DFT results

an isolated pair of neutral H and Hf atoms (lowest electronic state found, relative to the separate atoms) was studied in scalar-relativistic CCSD(T) (remark: not checked against measurements), where its two-body interaction energy at 0.3 Å separation equals 486.8 eV, its two-body interaction energy at 0.35 Å separation equals 332.3 eV and its two-body interaction energy at 0.4 Å separation equals 235.2 eV.
Within scalar-relativistic Hartree-Fock, a two-atom system of uncharged Sb and Os in free space (ΔE = E_pair − ΣE_atom, lowest electronic state identified) (remark: not checked against measurements) is found to have a two-body interaction energy at 0.4 Å separation of 8430.8 eV, a two-body interaction energy at 0.45 Å separation of 5848.4 eV, a two-body interaction energy at 0.5 Å separation of 4193.4 eV, a two-body interaction energy at 0.6 Å separation of 2314.8 eV, a two-body interaction energy at 0.7 Å separation of 1332.2 eV and a two-body interaction energy at 0.8 Å separation of 788.9 eV.